- MoS2 [P63/mmc], Fe on Mo's site: the study of a defect in HSE06 (with r²SCAN+rVV10's lattice and size correction) acceptor transition level of the defect above the valence band maximum (HSE06) 0.64 eV, distance of the deepest charge transition level from the closer band edge, calculated with HSE06 0.64 eV
- BaRhSn [#129], neutral missing tin atom (V_Sn): DFT-r2SCAN ΔM_tot per vacancy -2.17 Bohr magnetons
- ThIr3 [R-3m]: DFT-r2SCAN mass density 18.36 g cm⁻³, ΔE vs. competing phases -10 meV per atom, cohesive energy 7.55 eV/atom, N(EF) 0.59 per eV per atom
- TiS3 [#11]: DD-r²SCANH offset of the lowest direct gap above the band gap computed with DD-r²SCANH 0.02 eV
- Bi4Ta2O11 [#2], (001) surface: band alignment (HSE06, as a correction to r²SCAN) (remark: about 1.2 eV more on a face of like energy) conduction-band discontinuity ΔEC with respect to InP (HSE06 hybrid functional) 0.81 eV
- BaRhHf7O16 [#146]: r²SCAN0 formation energy per atom -3.50 eV/atom
- Fe2Al [P-3m1], (01-11) surface: DFT-r2SCAN vacuum work function 4.67 eV
- PdAg2S [#63], neutral missing silver atom (V_Ag), Ag-rich conditions: DFT-r2SCAN ΔEf 0.14 eV